Simulation summary

r2SCAN meta-GGA run on AlTi₃N₂ MAX phase, (101̄0) facet finished: surface energy = 1.79 J/m2
r2SCAN meta-GGA run on ScIrGe (scandium iridium germanide) (space group Pnma), (101) facet finished: surface energy = 1.60 J/m2
r2SCAN meta-GGA run on InZr₃N₂ (indium zirconium nitride) (space group P6₃/mmc), (101̄0) facet finished: surface energy = 1.57 J/m2
r2SCAN meta-GGA run on Fe4CoGa2 (space group R-3m), (10-14) surface finished: surface energy = 1.98 J/m2
r2SCAN+rVV10 run on Zr-Fe-Al compound Zr₂Fe₃Al (space group P6₃/mmc), (101̄1) facet finished: surface energy = 2.56 J/m2
r2SCAN meta-GGA run on Ti4AlGe7 (space group I-4m2), (118) surface finished: surface energy = 1.32 J/m2
r2SCAN meta-GGA run on BaTi₆O₁₃ (barium hexatitanate) (space group P1̄), (100) facet finished: surface energy = 0.75 J/m2
r2SCAN+rVV10 run on MgBeSn₂P₄ (magnesium beryllium tin phosphide) (space group I4̄), (211) facet finished: surface energy = 1.02 J/m2